DFT results

the reaction chd* → cyclo[CH2CHCHCHCHCH]* + H* on Ru(0001) precovered with 1.9 (Cp) per nm² (1.59 nm² cell, chd: 1,3-cyclohexadiene) was studied in rev-vdW-DF2 (remark: this method missed its lab check on clean surfaces' barriers; any barrier to entering the layer is left out), where its apparent activation barrier, referenced to the gas-phase reactant equals -1.95 eV. the reaction (CH3)3CNH2* → CH3C(CH2)(CH3)NH2* + H* on Rh(111) precovered with 3.0 CH2CHCH2 per nm² (1.01 nm² cell) was studied in RPBE//rev-vdW-DF2 (remark: any barrier to entering the layer is left out), where its apparent activation barrier, referenced to the gas-phase reactant equals 2.40 eV. Within rev-vdW-DF2, the reaction CH3OH* → CH2OH* + H* on Mo(110) precovered with 8.0 O per nm² (1.12 nm² cell) (remark: this method missed its lab check on clean surfaces' barriers; any barrier to entering the layer is left out) is found to have an apparent activation barrier, referenced to the gas-phase reactant of 0.22 eV.